Computed values

gaseous Sb(SiMe3)3⁺, doublet, cation of: tris(trimethylsilyl)antimony
functional: ωB97X-D3(BJ)
central atom–ligand distance d(Sb–Si): 2.547 Å
bond angle ∠(Si–Sb–Si): 114 °

Si_Ru substitution at the CSL Σ7 (321)[-111] symmetric tilt boundary in RuAl (CsCl structure), area per solute atom of 1.00 nm²
functional: RPBE
remark: not checked against measurements
E_seg at the most stable segregation site, relative to a substitutional site in bulk RuAl (negative if bound): -1.09 eV

amorphous form of InGaZnO4, In atom (bonded to 5 O; 2.51 Å from the defect) at interstitial H (charge -1; as a hydroxyl; nearest metals In at 2.5 Å, Ga at 2.6 Å, Ga at 2.7 Å, In at 2.8 Å and Ga at 2.9 Å)
functional: HSE06 on r2SCAN geometries
remark: such values missed their lab check, which had only other elements; a learned potential made the glass; metals trap two of the electrons, and in HSE06 such forms are almost never as stable as charge +1
¹¹⁵In NMR quadrupolar coupling parameter C_Q: 321 MHz

β-Si3N4(0001) with NH2 and NH coverages of 6.0 and 6.0 nm⁻², band of the N-H stretch of hydrogen-bonded NH2 bonded to two Si (the lower in wavenumber of 2 such; one mode per cell) at the reacting site before the step N-MoCl4* + NH3 → N-MoCl3(NH2)* + HCl (earlier: MoCl5 binds at N-H and loses Cl as HCl; one surface proton had also moved), in-plane cell area of 1.5 nm²
functional: r2SCAN+rVV10
mean bond length ⟨r⟩ of the stretching bonds: 1.051 Å
bond-projected interatomic force constant in Cartesian coordinates: 28.1 eV/Å²
H···N H-bond distance: 1.95 Å

removal of NCO from gaseous SiF(NCO) to leave SiF
functional: B2GP-PLYP-D3(BJ)//ωB97X-D3(BJ)
remark: not checked against measurements
D_0: 5.00 eV

a-SiO2 slab with 4.1 surface OH per nm², reaction O-H* + MoO2Cl2 → O-MoO2Cl* + HCl at a full inhibitor layer of (3-aminopropyl)triethoxysilane (bound by APTES + H* → SiC7H18NO2* + C2H6O; 1.4 per nm²), less one molecule per cell,, A = 1.45 nm² per cell
functional: optB88-vdW//r2SCAN+rVV10
remark: not checked against measurements; one patch of a glass that a learned potential made; the slab has a lower form
E_TS relative to the separated reactants: 0.04 eV
barrier height measured from the adsorbed state: 1.26 eV
energy of the adsorbed products relative to the separated reactants: -0.60 eV
net reaction energy with reactants and products at infinite separation: -0.22 eV

gaseous NbOF, name: fluorooxoniobium
functional: ωB97M-V//ωB97X-D3(BJ)
remark: not checked against measurements
first vertical ionization energy: 8.02 eV
adiabatic ionisation energy: 7.92 eV

diamond cubic Si in Fd-3m, C on Si's site next to N on Si's site, charge 0, spin 1/2, about C3v symmetry, nucleus: Si with 4 Si at 2.35 to 2.36 Å, 4.03 Å from the atom with the most spin, mean of 3 alike
functional: HSE
remark: sensitive to the k-mesh; the isotropic part lacks core polarization
smallest-magnitude principal value of the ²⁹Si hyperfine tensor: 4.04 MHz
intermediate-magnitude principal value of the ²⁹Si hyperfine tensor: 5.14 MHz
²⁹Si A-tensor eigenvalue of greatest magnitude: 5.60 MHz